First-principles data

Crystal & Symmetry & Theory & Colour CIELAB (L*) & Colour CIELAB (a*) & Colour CIELAB (b*) & Colour CIELAB (C*) \\
\hline
Ti2AlB2 & Cmmm, #65 & DFT-r2SCAN & 73 & 3 & -3 & 4 \\